{"compound": "cubic MgIrCuAl", "space_group": "F-43m", "method": "rev-vdW-DF2", "formation energy [eV/atom]": -0.46}
{"compound": "tetragonal GaPSe4", "space_group": "P-42c", "method": "PBEsol+D3(BJ)", "remark": "doubtful: it relaxed to a cell whose proportions differ from the given one's by over 8%", "formation energy [eV/atom]": -0.19}
{"compound": "tetragonal Rb2TeBr4", "space_group": "I4/mmm", "method": "DFT (r2SCAN)", "formation energy [eV/atom]": -1.41}
{"compound": "rhombohedral LuHI", "space_group": "R-3m", "method": "DFT (r2SCAN)", "remark": "doubtful: it includes the strain energy of another functional's geometry", "formation energy [eV/atom]": -1.15}
{"compound": "Sr3SSe2", "space_group": "P-3m1", "method": "DFT (PBEsol)", "formation energy [eV/atom]": -2.12}
{"compound": "tetragonal Au5Cu4", "space_group": "I4/mmm", "method": "AM05", "remark": "doubtful: it includes the strain energy of another functional's geometry", "formation energy [eV/atom]": -0.03}
{"compound": "β-tungsten monoboride", "method": "PET-MAD-S 1.6 (machine-learned potential)", "formation energy [eV/atom]": -0.40, "measured": "WB (tetragonal, I41/amd): formation enthalpy = -66.1 kJ/mol, or -0.343 eV/atom (298 K)"}
{"compound": "monoclinic Cs4H4S2TeSe", "space_group": "Cm", "method": "PET-MAD-S 1.6 (machine-learned potential)", "formation energy [eV/atom]": -0.84}
{"compound": "La4O2Te3S", "space_group": "Cm", "method": "DFT (r2SCAN)", "formation energy [eV/atom]": -2.62}
{"compound": "tetragonal BaCu2P2", "space_group": "P4/nmm", "method": "DFT (r2SCAN)", "formation energy [eV/atom]": -0.58}
{"compound": "monoclinic Sn4Se3S", "space_group": "Cm", "method": "PET-OMat-S (machine-learned potential)", "formation energy [eV/atom]": -0.37}
{"compound": "trigonal HgZn5S3Se3", "space_group": "P3m1", "method": "WC", "formation energy [eV/atom]": -0.61}